Simulation summary

The band of the Si-H stretch of SiH bonded to Ge and two Si (one mode per cell) at the reacting site after the step GeH4(g) → GeH3* + H* (at two bonded surface atoms (bare Ge and bare Ge)) on otherwise H-covered Si(110) (1.3 nm² cell) was studied in r2SCAN+rVV10 (remark: the product may have lower forms), where its harmonic vibrational frequency equals 2150 cm⁻¹, its anharmonicity-corrected wavenumber (Morse model) equals 2070 cm⁻¹ and its harmonic frequency with H replaced by D equals 1546 cm⁻¹.
Within LAK on r2SCAN geometries, an O atom (bonded to 3 In and 1 Zn; 2.56 Å from the defect) at an O vacancy with one H 4.1 Å away (charge -1; as H on metal; the missing O was bonded to 3 In and 1 Ga; the metals nearest to the vacant site are In at 1.6 Å, In at 1.7 Å, In at 2.5 Å, In at 3.3 Å and In at 3.4 Å) in amorphous In-Ga-Zn oxide (In:Ga:Zn = 4:1:1) (remark: such values missed their lab check; a learned potential made the glass; it may ionize in a larger cell; metals trap two of the electrons, and in HSE06 such forms are almost never as stable as charge +1) is found to have a ¹⁷O NMR quadrupolar coupling parameter C_Q of -4.04 MHz.
the aqueous cleavage of the Si-O bond of Si(OH)3-OAs(OH)2 (a cluster model of arsenic-doped oxide) by H3PO4 with H3O⁺ (3 further explicit waters, etchant at 1 mol/L, its parts already together, associative path) was studied in ωB97M-V/C-PCM//B3LYP-D4 (remark: this method missed its lab check; a structure keeps a stray imaginary mode), where its ΔG of the reactant complex vs. separated reactants (25 °C) equals 18.2 kJ mol⁻¹.
the gas-phase ligand exchange NbH2Cl3 + SiH4 → NbH3Cl2 + SiH3Cl was studied in ωB97X-D3(BJ), where its length of the newly formed Nb–H bond in the first product equals 1.70 angstrom, its Nb-H Mayer BO (bond formed, product 1) equals 0.94, its q_Hirshfeld(Nb) in product 1 equals 0.62 e, its length of the new silicon–chlorine bond in the second reaction product equals 2.05 angstrom, its Mayer's bond order for the new silicon-chlorine bond in the second-listed product equals 1.13 and its q(Si) (Hirshfeld, second product) equals 0.34 e.
Within GGA-PBEsol, the band of the rock of CH3 bonded to N (mixed with the antisymmetric deformation of CH3 bonded to N; the highest in wavenumber of 3 such; 3 modes per cell) at the reacting site after the step Ge-H* + Hf(NMe2)4 → Ge-Hf(NMe2)3* + HNMe2 on H-passivated Ge(111) surface with one H bonded to each top-layer Ge (1.2 nm² supercell) (remark: not checked against measurements; the product may have lower forms) is found to have an out-of-plane IR intensity per cell of 15 km/mol.
An O atom (bonded to 3 In and 1 Zn; 3.88 Å from the defect) at an O vacancy holding two H (charge +2; as one H on metal and a hydroxyl; the missing O was bonded to 4 In; nearest metals In at 1.9 Å, In at 2.0 Å, In at 2.4 Å, In at 2.6 Å and In at 3.3 Å) in a-InZnO (In:Zn = 2:1) was studied in LAK on r2SCAN geometries (remark: such values missed their lab check; a learned potential made the glass; includes a lasting rearrangement of the glass), where its ¹⁷O NMR quadrupolar coupling parameter C_Q equals 3.18 MHz.
Within r2SCAN+rVV10 on rescaled r2SCAN geometries, B at a vacancy trap on the V sublattice of vanadium disilicide (VSi2) (#180) (remark: not checked against measurements) is found to have a log10 of the vacancy-to-host-atom ratio at which half of the boron is trapped at 100 °C of -7.0, a log10 of the vacancy-to-host-atom ratio at which half of the boron is trapped at 400 °C of -4.4 and a log10 of the vacancy-to-host-atom ratio at which half of the boron is trapped at 800 °C of -3.1.
Within rev-vdW-DF2//r2SCAN+rVV10, the reaction SiMe3(NMe2) → SiMe3* + NMe2* (dissociative adsorption) on bare Ni(111) surface (surface cell area 0.83 nm²) (remark: not checked against measurements; other bonds change too) is found to have a reaction energy relative to the separated reactants of -0.90 eV.
The zinc–hydrogen complex (Zn_Al–H_i) in alpha-aluminum(III) oxide (#167) (charge -1, spin 1/2, about C3 symmetry, nucleus: Al with 6 O at 1.85 to 1.98 Å, 3.68 Å from the atom with the most spin, mean of 3 alike) was studied in DD-PBE0 on HSE06 geometries (remark: this charge is never the stable one; the isotropic part lacks core polarization), where its ²⁷Al Fermi contact coupling A_iso equals 4.88 MHz and its ²⁷Al anisotropic hyperfine constant b (A∥ = a + 2b) equals 0.65 MHz.
The etch step *HfF4 + *O + HF(g) + HF(g) → *HfF4-F + *O-H + HF(g) (HF splitting its H-F bond over HfF4 and O, with a second HF as the proton's relay) on fluorinated m-HfO2(-111), F areal density 18.3 × 10¹⁴ cm⁻² (one Hf at the site coordinated before the step to O at 1.96, 1.98 and 2.22 Å and F at 2.01, 2.05, 2.14 and 2.34 Å, 1.31 nm² simulation cell) was studied in r2SCAN+rVV10 (remark: not checked against measurements; the surface is metastable, as it has a lower form), where its co-adsorption energy of both molecules before reaction (negative if bound) equals -1.37 eV and its ΔE_rxn (separated reactants → separated products) equals 0.43 eV.
The calcium–calcium complex (Ca_Al–Ca_Al) in aluminium nitride (AlN) (charge -1, spin 1/2, about Cs symmetry, nucleus: N with 4 Al at 1.88 to 1.91 Å, 2.89 Å from the atom with the most spin, mean of 2 alike) was studied in HSE, where its ¹⁴N isotropic hyperfine coupling constant equals 1.14 MHz, its dipolar hyperfine coupling T of ¹⁴N (A∥ = A_iso + 2T) equals 1.08 MHz, its CQ(¹⁴N) equals -0.31 MHz, its η_EFG equals 0.89, its integrated spin magnetization in the atom's Voronoi volume equals 0.016 electrons and its site-projected net spin of s character (PAW sphere) equals 0.001 electrons.
Within ωB97X-D3(BJ), the proton-transfer transition state of the gas-phase ligand exchange MoF5 + CH3CH(CH3)OH → Mo(CH3CH(CH3)O)F4 + HF (via the spin-doublet route) is found to have a magnitude of the imaginary vibrational frequency of 674 cm⁻¹, a q_Hirshfeld (first reactant fragment) of -0.13 e and an α minus β electron population on the first reactant's atoms of 0.98.
the aqueous cleavage of the Si-O bond of Si(OH)2-O in the ring Si(OH)2O(SiH2O)3 (a cluster model of SiO2) by HO2⁻ (keeping its O-O bond) (3 further explicit waters, etchant at 1 mol/L, associative path) was studied in ωB97M-V/SMD//B3LYP-D4 (remark: this method missed its lab check), where its gas-phase electronic energy term in the Gibbs free energy barrier ΔG‡ at 25 °C equals 44.1 kJ mol⁻¹, its contribution of implicit solvation to the free energy of activation at 25 °C equals 6.0 kJ mol⁻¹, its ZPE contribution to ΔG‡ at 25 °C equals 0.7 kJ mol⁻¹, its thermal enthalpy contribution to ΔG‡ at 25 °C equals -4.6 kJ mol⁻¹ and its entropy correction (-TΔS) to the Gibbs activation energy at 25 °C equals 11.5 kJ mol⁻¹.
Within harmonic transition-state theory on r2SCAN+rVV10//rev-vdW-DF2, RhCl(PF3)2* → Rh(PF3)2* + Cl* on Rh(211) already carrying 4.5 × 10¹⁴ Si adatoms/cm² (1.78 nm² surface supercell) (remark: the same calculation in rev-vdW-DF2 missed its lab check on clean surfaces' barriers; the barrier may be far too high, as the path may not begin at the reactant's lowest pose; the barrier may be far too high, as the top wasn't joined to the reactant; no saddle, as the path falls straight to the products; the slab's lower magnetic state isn't used; may be too fast, as any rise to the separated fragments isn't counted) is found to have a log10 γ at 300 °C, γ = reaction probability per gas-surface collision of 0.0.
Within harmonic transition-state theory on optB88-vdW//rev-vdW-DF2, the reaction AlH3(N(CH3)3)* → AlH3* + N(CH3)3* on Al-terminated γ-TiAl(110) precovered with 8.8 Cl per nm² (1.37 nm² surface supercell) (remark: the same calculation in rev-vdW-DF2 missed its lab check on clean surfaces' barriers; the layer has a lower arrangement that the search missed; the surface itself rearranges; counts from the reactant's rearranged layer; the search may have missed a lower arrangement of the layer; may include a further rebuilding of the surface; the layer is metastable; only an estimate, as no saddle converged; may be too fast, as any rise to the separated fragments isn't counted) is found to have a log10 γ (reaction probability per gas-phase collision with the surface, no blocking by the layer, 300 °C) of 0.0.
Within r2SCAN+rVV10, a bilayer of GaSe-type Ga2SSe (Se-Ga-Ga-S from the bottom) on GaSe in AbbA BaaB stacking (sites lettered from the bottom, anions in capitals, strained to a common lattice) (remark: not checked against measurements) is found to have an E_VBM − E_vac (top-side vacuum, k at 0.17 of Γ→K) of -6.027 eV, a layer-resolved VBM weight (layer 1, numbered bottom to top) of 48 %, a layer-resolved VBM weight (layer 2, numbered bottom to top) of 52 %, an E_CBM(Γ) − E_vac (top side) of -3.885 eV, a fraction of the CBM probability density in layer 1 from the bottom of 21 % and a fraction of the CBM probability density in layer 2 from the bottom of 79 %.
A gold interstitial (Au_i) in indium mononitride (InN) was studied in DD-RSH-CAM, where its Au–N nearest-neighbour bond length for charge +1 equals 2.01 angstrom.
Within HSE, the arsenic–nitrogen complex (As_Si–N_C) in 4H-carborundum (#186) (minimum-energy configuration at every charge state) (remark: the pair may not be bound; not checked against measurements) is found to have a min eig(Pij), elastic dipole tensor, q = +2, EF − E_VBM = 0 (positive for expansion) of -6.5 eV, a second-largest principal value of the elastic dipole tensor Pij at q = +2 with the Fermi level at the valence band edge (positive sign for expansion) of 2.4 eV and a maximum eigenvalue of the elastic dipole tensor Pij for q = +2 and EF = E_VBM (positive = expansive) of 2.9 eV.
The reaction O-AlMeCl* + H → O-AlCl* + CH4 (ligand's removal by a hydrogen atom; following O-H* + AlMe2Cl → O-AlMeCl* + CH4; the grafted Al is bonded to one O and one OH of the surface) on α-cristobalite SiO2(101) surface with 4.9 single silanol groups/nm² (1.63 nm² surface cell) was studied in RPBE//r2SCAN+rVV10 (remark: not checked against measurements), where its reaction barrier with respect to the adsorbed initial state equals 0.80 eV, its ΔETS (vs. separated reactants) equals 0.87 eV, its transition-state energy relative to the adsorbed products equals 1.94 eV and its overall barrier Eb (biggest climb from any state to a downstream state, up to and including desorption) equals 0.87 eV.
the gas-phase ligand-exchange reaction PtF6 + SiH(CH3)3 → PtHF5 + SiF(CH3)3 was studied in PW6B95-D3(BJ)//ωB97X-D3(BJ) (remark: not checked against measurements; a species has a lower, rearranged form; strong spin-orbit coupling is left out), where its reaction enthalpy ΔHr (298 K) equals -255.0 kJ mol⁻¹.
the decomposition of adsorbed SiH2I2 to adsorbed SiHI2 and adsorbed H on silicon-terminated NiSi2(111) with 15.6 preadsorbed silicon atoms per square nanometer (1.15 nm² surface supercell) was studied in RPBE//rev-vdW-DF2 (remark: a lower path, on which other bonds change too, may exist; only an estimate, as no saddle converged; it binds differently on the clean surface), where its ΔETS relative to the clean surface (gas-phase reference for both) equals -0.01 eV.
Within r²SCAN, an In atom (with a share of the trapped electrons; neighbours O at 2.12, 2.13, 2.14 and 2.29 Å; nearest metal Ga at 2.64 Å; 1.69 Å from the defect) at an O vacancy (charge 0; the missing O was bonded to 2 In, 1 Ga and 1 Zn; nearest metals In at 1.7 Å, Ga at 1.8 Å, In at 2.7 Å, Zn at 2.7 Å and Ga at 3.6 Å) in amorphous multicomponent oxide with In, Ga and Zn cations in a mole ratio of 3:1:2 (remark: such values missed their lab check, which had only other elements; a learned potential made the glass) is found to have a ¹¹⁵In nuclear quadrupole coupling constant (C_Q) of -163 MHz and a quadrupolar asymmetry of 0.88.
Ti/β-Mo2N(001) (single adatom, clean surface) was studied in RPBE (remark: the same calculation in r2SCAN+rVV10 missed its lab check on barriers), where its surface migration energy by the hopping mechanism, easiest direction equals 0.505 eV.
Within r2SCAN+rVV10, aluminum (100) surface, bare before adsorption, with 9.4 × 10¹⁴ S atoms/cm² adsorbed (surface unit cell of 1.27 nm²) (remark: a rebuilt layer, which a real surface needn't reach; from a provisional projection) is found to have an average ICOHP of the intact Al–Al back bonds before surface modification, for a lifted surface Al that binds 4 added S of -2.58 eV and an average ICOHP of the intact back bonds to Al after modification, for a lifted surface Al atom bonded to 4 added S of -0.55 eV.
Au single atom on free-standing 1L 1H-MoS2 with an opposite-face S divacancy at minimum separation, at 4% biaxial tensile strain was studied in r2SCAN+rVV10 (remark: this method missed its lab check), where its binding energy at the most stable site, relative to the free atom (positive = bound) equals 3.82 eV, its energy at the penetration transition state, referenced to the free atom equals -2.78 eV, its lowest-energy-site energy with respect to bulk gold equals 0.00 eV, its saddle-point energy for Au permeation through the sheet, relative to bulk Au equals 1.04 eV, its most favorable site energy, adatom on the perfect sheet as reference equals -2.74 eV and its transition-state energy of through-layer migration, adatom on the pristine layer as reference equals -1.71 eV.
an O vacancy near the interface of monoclinic ZrO2(001) on amorphous SiO2 (1.8 Å into the monoclinic ZrO2 from interface 2, at a site bonded to 3 Zr) was studied in HSE (remark: one site in one model; shallow levels aren't counted), where its stable charge state with the Fermi level at the VBM of monoclinic ZrO2 equals 2 e and its q_stable (EF at CBM of m-ZrO2) equals 0.00 e.
A Zn atom (neighbours O at 1.87, 1.93 and 1.96 Å; nearest metal Zn at 2.72 Å; 2.69 Å from the defect) at an O vacancy (charge +2; the missing O was bonded to 4 Zn; nearest metals Zn at 2.1 Å, Zn at 2.6 Å, Zn at 2.7 Å, Zn at 2.8 Å and Zn at 3.4 Å) in a-GaZnO (Ga:Zn = 1:5) was studied in LAK on r2SCAN geometries (remark: such values missed their lab check; a learned potential made the glass), where its nuclear quadrupole coupling constant C_Q of ⁶⁷Zn equals 50.4 MHz and its quadrupolar asymmetry equals 0.51.
Within r²SCAN, a Ga atom (bonded to 5 O; 2.58 Å from the defect) at an O vacancy (charge 0; the missing O was bonded to 1 In, 1 Ga and 1 Zn; nearest metals Zn at 1.5 Å, In at 1.6 Å, Ga at 2.6 Å, Ga at 3.3 Å and In at 3.7 Å) in non-crystalline InGaZnO4 formed by cooling at 3 kelvin per picosecond (remark: not checked against measurements; a learned potential made the glass; with the core hole its sign may differ) is found to have an initial-state Ga 1s core-level binding energy shift relative to the Ga average in the defect-free film of 0.04 eV and a defect-induced initial-state shift in the Ga 1s binding energy of the same atom of 0.15 eV.
Within optB88-vdW//rev-vdW-DF2, Co(iPr-amd)2 adsorbed on Co/Si-terminated CoSi(100) precovered with 2.6 CH3 per nm² (1.56 nm² cell, iPr-amd: N,N'-diisopropylacetamidinate) (remark: the same calculation in rev-vdW-DF2 missed its lab check on clean surfaces; a bond is so stretched that an adsorbate may be little more than its pieces; close to its periodic image, so may depend on the cell's size) is found to have an adsorption energy penalty vs. the clean surface (positive = weaker binding) of 0.88 eV.
Within HSE06 on r2SCAN geometries, an O atom (neighbours Ga at 1.81 Å (which has 4 O), Ga at 1.84 Å (4 O), Zn at 2.11 Å (4 O); 3.52 Å from the defect) at an O vacancy (charge +2; the missing O was bonded to 2 Ga and 1 Zn; nearest metals Zn at 2.5 Å, Ga at 2.9 Å, Ga at 2.9 Å, Zn at 2.9 Å and Ga at 3.1 Å) in a-GaZnO (Ga:Zn = 1:1) (remark: such values missed their lab check; a learned potential made the glass; includes a lasting rearrangement of the glass) is found to have a ¹⁷O NMR quadrupolar coupling parameter C_Q of 4.65 MHz and a quadrupolar asymmetry of 0.62.
Within r2SCAN+rVV10, the reaction Ti-O + HBr → Ti-Br + H-O of one molecule with one Ti-O bond in amorphous TiO2 (at one 1.92 Å bond picked for a low transition state, with the attacked Ti bonded to 5 O, and the leaving O to 3 Ti at angles of 101° and 131° to the bond) (remark: a learned potential made the glass; the molecule falls apart with no barrier; the attacked bond doesn't fully break) is found to have a calculated Γ-point electronic gap of the cell in the reaction's final state of 2.43 eV.
an extra C atom in amorphous Ru72B28 (in one cell, at the most stable site, with nearby atoms Ru 1.97, Ru 2.00, Ru 2.03, Ru 2.03, Ru 2.11 Å away, without zero-point energy) was studied in r²SCAN (remark: not checked against measurements; a most stable site has a host atom moved to another place, and a lower one may have been missed; a learned potential made the glass), where its solution energy per atom at the lowest-energy site, referenced to diamond equals 0.47 eV.